DFT results

When PH3 on F-terminated Si(111), all top-layer Si dangling bonds capped by F (molecular adsorbate, areal density 0.87 nm⁻²) is calculated with r2SCAN+rVV10 (remark: an idealized termination), the deformation energy of the surface is 0.19 eV, the deformation energy of the adsorbate is 0.03 eV, the interaction energy of the deformed adsorbate and surface is -0.43 eV, the nonlocal dispersion term of the adsorption energy is -0.17 eV, the zero-point energy change on adsorption is 0.08 eV and the highest harmonic wavenumber of the adsorbate is 2443 cm-1. We ran r2SCAN+rVV10 on pyridine adsorbed on fluorinated α-Al2O3(0001), with 5.1 terminal F and 5.1 bridging F per nm² (molecular adsorbate, areal density 0.73 nm⁻²) (remark: a bond of the surface opens) and found that its deformation energy of the surface is 1.65 eV, its deformation energy of the adsorbate is 0.04 eV, its interaction energy of the deformed adsorbate and surface is -3.63 eV and its nonlocal dispersion term of the adsorption energy is -0.38 eV. When acetylacetone (enol) adsorbed on amorphous Si3N4 with 4.3 F and 4.3 NH per nm² (molecular adsorbate, areal density 0.86 nm⁻²) is calculated with r2SCAN+rVV10 (remark: one small patch, and a learned potential made the glass; the surface is metastable, as it has a lower form), the deformation energy of the surface is 0.05 eV, the deformation energy of the adsorbate is 0.01 eV, the interaction energy of the deformed adsorbate and surface is -0.90 eV and the nonlocal dispersion term of the adsorption energy is -0.40 eV. When Zr(NMe2)4 adsorbed on bare Pd(111) (coverage 0.95 per nm², intact) is calculated with r2SCAN+rVV10, the deformation energy of the surface is 0.11 eV, the deformation energy of the adsorbate is 2.66 eV, the interaction energy of the deformed adsorbate and surface is -6.51 eV and the nonlocal dispersion term of the adsorption energy is -1.40 eV. When ZrCl4 adsorbed on Pt(111), with a quarter layer of O in fcc hollows (2×2) (coverage 0.94 per nm², intact) is calculated with r2SCAN+rVV10 (remark: a bond of the surface opens), the deformation energy of the surface is 2.47 eV, the deformation energy of the adsorbate is 2.24 eV, the interaction energy of the deformed adsorbate and surface is -6.89 eV, the nonlocal dispersion term of the adsorption energy is -0.78 eV, the zero-point energy change on adsorption is 0.03 eV and the highest harmonic wavenumber of the adsorbate is 705 cm-1. When SiMe3Cl adsorbed on bare tetragonal SrTiO3(001), TiO2-ended (molecular adsorbate, areal density 0.83 nm⁻²) is calculated with r2SCAN+rVV10 (remark: the real surface's reconstruction is left out; at best metastable, as a reacted form is lower in r2SCAN+rVV10), the deformation energy of the surface is 0.06 eV, the deformation energy of the adsorbate is 0.10 eV, the interaction energy of the deformed adsorbate and surface is -0.96 eV and the nonlocal dispersion term of the adsorption energy is -0.38 eV. We ran r2SCAN+rVV10 on pyrrole adsorbed on bare monoclinic ZrO2(-111) (molecular adsorbate, areal density 0.75 nm⁻²) and found that its deformation energy of the surface is 0.27 eV, its deformation energy of the adsorbate is 0.09 eV, its interaction energy of the deformed adsorbate and surface is -1.64 eV and its nonlocal dispersion term of the adsorption energy is -0.43 eV.